Lu₂Al₂GaN₅ [R3̄m, No. 166], -2.4% uniaxial strain along [1-100]; PBEsol; mean atomic volume: 10.4 Å³ per atom
Ti3Pt2PdGa2Al [Amm2]; PBEsol; computed band gap Eg: 0.00 eV